DFT results

We ran r2SCAN meta-GGA on L21 AlZrNi$_2$ and found that its formation enthalpy is -0.61 eV per atom.